[DFT (r2SCAN)] tetragonal CaTiPt [P4/nmm] (remark: metallic, and in good metals electrons carry most of the heat): K/μ = 2.55, longitudinal speed of sound = 4.07 km s⁻¹, shear-wave speed cs = 2.06 km s⁻¹, average acoustic velocity = 2.31 km s⁻¹, Debye temperature θD = 243 K, minimum lattice contribution to the thermal conductivity = 0.57 W/m·K
[DFT (r2SCAN)] rhombohedral Sr2Rh3Ir [R-3m] (remark: metallic, and in good metals electrons carry most of the heat): K/μ = 2.73, longitudinal speed of sound = 4.39 km s⁻¹, shear-wave speed cs = 2.18 km s⁻¹, average acoustic velocity = 2.44 km s⁻¹, Debye temperature θD = 273 K, minimum lattice contribution to the thermal conductivity = 0.68 W/m·K
[DFT (r2SCAN)] tetragonal ScPdCuAu [I-4m2] (remark: metallic, and in good metals electrons carry most of the heat): K/μ = 2.70, longitudinal speed of sound = 4.47 km s⁻¹, shear-wave speed cs = 2.23 km s⁻¹, average acoustic velocity = 2.50 km s⁻¹, Debye temperature θD = 297 K, minimum lattice contribution to the thermal conductivity = 0.79 W/m·K
[DFT (r2SCAN)] Ca2LaAg9 [R-3m] (remark: metallic, and in good metals electrons carry most of the heat): K/μ = 3.31, longitudinal speed of sound = 3.62 km s⁻¹, shear-wave speed cs = 1.68 km s⁻¹, average acoustic velocity = 1.89 km s⁻¹, Debye temperature θD = 203 K, minimum lattice contribution to the thermal conductivity = 0.50 W/m·K
[DFT (r2SCAN)] α-Ga4GeO8: K/μ = 2.13, longitudinal speed of sound = 7.12 km s⁻¹, shear-wave speed cs = 3.82 km s⁻¹, average acoustic velocity = 4.27 km s⁻¹, Debye temperature θD = 574 K, minimum lattice contribution to the thermal conductivity = 1.7 W/m·K
[r²SCAN+rVV10] K2NiF4-type Rb2CdCl4: K/μ = 2.66, longitudinal speed of sound = 3.39 km s⁻¹, shear-wave speed cs = 1.70 km s⁻¹, average acoustic velocity = 1.90 km s⁻¹, Debye temperature θD = 181 K, minimum lattice contribution to the thermal conductivity = 0.38 W/m·K
[DFT (r2SCAN)] HfTeO5 [C2/c]: K/μ = 1.85, longitudinal speed of sound = 7.04 km s⁻¹, shear-wave speed cs = 3.94 km s⁻¹, average acoustic velocity = 4.39 km s⁻¹, Debye temperature θD = 563 K, minimum lattice contribution to the thermal conductivity = 1.5 W/m·K
[DFT (r2SCAN)] tetragonal Pr2NiGa12 [P4/nbm] (remark: metallic, and in good metals electrons carry most of the heat): K/μ = 1.50, longitudinal speed of sound = 4.62 km s⁻¹, shear-wave speed cs = 2.74 km s⁻¹, average acoustic velocity = 3.04 km s⁻¹, Debye temperature θD = 341 K, minimum lattice contribution to the thermal conductivity = 0.80 W/m·K
[DFT (r2SCAN)] Sr4Mg3 [I4/mmm] (remark: metallic, and in good metals electrons carry most of the heat): K/μ = 1.59, longitudinal speed of sound = 3.61 km s⁻¹, shear-wave speed cs = 2.11 km s⁻¹, average acoustic velocity = 2.34 km s⁻¹, Debye temperature θD = 203 K, minimum lattice contribution to the thermal conductivity = 0.37 W/m·K
[r²SCAN+U] ZnNiP4O12 [C2/c]: K/μ = 1.73, longitudinal speed of sound = 6.06 km s⁻¹, shear-wave speed cs = 3.46 km s⁻¹, average acoustic velocity = 3.85 km s⁻¹, Debye temperature θD = 505 K, minimum lattice contribution to the thermal conductivity = 1.4 W/m·K
[r²SCAN+U] monoclinic Ti2VO2(PO4)2 [P2_1/c]: K/μ = 1.71, longitudinal speed of sound = 7.44 km s⁻¹, shear-wave speed cs = 4.26 km s⁻¹, average acoustic velocity = 4.74 km s⁻¹, Debye temperature θD = 621 K, minimum lattice contribution to the thermal conductivity = 1.7 W/m·K
[r²SCAN+rVV10] tetragonal EuOBr [P4/nmm]: K/μ = 1.45, longitudinal speed of sound = 3.36 km s⁻¹, shear-wave speed cs = 2.02 km s⁻¹, average acoustic velocity = 2.23 km s⁻¹, Debye temperature θD = 243 K, minimum lattice contribution to the thermal conductivity = 0.55 W/m·K
[r²SCAN+U] tetragonal MnTiSnO6 [P4_2nm]: K/μ = 2.00, longitudinal speed of sound = 8.26 km s⁻¹, shear-wave speed cs = 4.52 km s⁻¹, average acoustic velocity = 5.04 km s⁻¹, Debye temperature θD = 683 K, minimum lattice contribution to the thermal conductivity = 2.0 W/m·K
[DFT (r2SCAN)] monoclinic ScZn11Ga [C2/m] (remark: metallic, and in good metals electrons carry most of the heat): K/μ = 1.71, longitudinal speed of sound = 4.85 km s⁻¹, shear-wave speed cs = 2.78 km s⁻¹, average acoustic velocity = 3.09 km s⁻¹, Debye temperature θD = 374 K, minimum lattice contribution to the thermal conductivity = 0.96 W/m·K
[DFT (r2SCAN)] orthorhombic Pt3Cu2Ga [Cmmm] (remark: metallic, and in good metals electrons carry most of the heat): K/μ = 3.24, longitudinal speed of sound = 4.36 km s⁻¹, shear-wave speed cs = 2.04 km s⁻¹, average acoustic velocity = 2.29 km s⁻¹, Debye temperature θD = 285 K, minimum lattice contribution to the thermal conductivity = 0.82 W/m·K
[DFT (r2SCAN)] orthorhombic MgB4 [Pnma]: K/μ = 1.38, longitudinal speed of sound = 11.3 km s⁻¹, shear-wave speed cs = 6.88 km s⁻¹, average acoustic velocity = 7.60 km s⁻¹, Debye temperature θD = 1093 K, minimum lattice contribution to the thermal conductivity = 3.3 W/m·K